Calculated properties

Q: What does PBEsol on HSE06 geometries give for a defect pair of tungsten at the hafnium position and yttrium at the hafnium position (W(Hf)–Y(Hf)) in m-HfO2 (charge 0, spin 1/2, about C1 symmetry)?
A: The total spin population on the Hf atoms is 0.06 electrons, the total spin population on the O atoms is 0.26 electrons, the total spin population on the W atoms is 0.68 electrons and the total spin population on the Y atoms is 0.00 electrons.

Task: estimate the r²SCAN result for B on Ga's site next to B on Ga's site in wurtzite GaN (P63mc) (charge +1, C1 symmetry, local vibrational mode: the 8th highest of 13 found about its light atoms, in a phonon gap) (remark: its lab check passed, but had no case like this; further local modes may be missing).
Answer: harmonic wavenumber 450 cm⁻¹ and harmonic frequency with both ¹¹B atoms of the defect replaced by ¹⁰B 454 cm⁻¹

Task: estimate the r2SCAN with semicore states result for an O atom (bonded to 4 Zn at 1.93 to 2.05 Å) in amorphous oxide of In and Zn in the atomic ratio 1:5 (defect-free, quenched sample 6) (remark: such values missed their lab check; a learned potential made the glass).
Answer: ¹⁷O C_Q 2.46 MHz

Q: What does RPBE on r2SCAN geometries give for vacancy-mediated migration of niobium in trigonal Ni2Al3 (P-3m1, No. 164) (on Ni's site, paired with a vacancy of Ni) (remark: the same calculation in r2SCAN missed its lab check; may not be converged with the cell's size; an upper bound)?
A: The activation energy of diffusion at a fixed vacancy concentration is 0.80 eV.

Q: What does rev-vdW-DF2 give for HI(ads) → H(ads) + I(ads) over Ru(0001) at 2.0 nm⁻² CH2CHCHCH2 precoverage (1.02 nm² cell)?
A: The transition-state I–H bond length for the bond being broken is 1.83 angstrom, the magnitude of the TS imaginary frequency with the slab atoms held fixed is 639 cm⁻¹, the net charge on the adsorbate at the saddle point (Bader partitioning) is -0.05 e and the zero-point energy contribution to the forward activation barrier is -0.04 eV.

Task: estimate the PBEsol ΔSCF on HSE06 geometries result for an N atom (bonded to 3 Si at 1.68 to 1.72 Å; 3.4 Å from the defect's centre; 3.8 Å into the amorphous Si3N4 from the other interface) at interstitial H (charge +1; 4.2 Å into the amorphous Si3N4 from the interface) in a stack of Si3N4 on Si(001) (remark: atoms' shifts narrowly missed their lab check; one small model of the interface).
Answer: N 1s core-electron binding energy shift (ΔCEBE), zeroed at the interior average of the amorphous Si3N4 film without the defect 0.29 eV, ΔE_init(N 1s) relative to the mean binding energy inside defect-free a-Si3N4 0.12 eV and final-state term in ΔEB(N 1s), taking the interior mean of the defect-free amorphous Si3N4 as zero 0.17 eV

Q: What does r2SCAN-D4/SMD//B3LYP-D4 give for the Ga-O bond-breaking reaction in wet etching of Ga silicate (cluster model [Ga(OH)3-OSi(OH)3]⁻) by aqueous HF (3 further explicit waters, etchant at 1 mol/L, an alternative to the lowest path found, a path on which the metal first binds the new group) (remark: this method missed its lab check; the metal has fewer neighbors than in many solids, so may react far more easily than its film; the metal may hold too few waters; ωB97M-V's barriers on metals are below measured ones; forms with a further bridge, which can be much lower, were left out)?
A: The free energy of activation ΔG_act (25 °C, max. rise from reactants or any prior minimum) is 46.0 kJ mol⁻¹.

Q: What does ωB97M-V//r2SCAN+rVV10 with a CCSD(T) cluster correction give for the etch step (*O)Si(CH3)3 + HF(g) + H2O(g) → *OH + H2O(g) + SiF(CH3)3(g) (HF breaking the last Si-O back bond, with H2O as the proton's relay) on α-cristobalite SiO2(101) with 2.4 OSiMe3 and 2.4 OH per nm² (1.63 nm² cell) (remark: not checked against measurements)?
A: The total binding energy of the two co-adsorbed molecules before reaction (negative if bound) is -1.29 eV, the ΔE_rxn (separated reactants → separated products) is -0.26 eV, the reaction energy before product desorption, relative to the separated reactants is -1.14 eV and the total desorption energy of both gaseous products is 0.88 eV.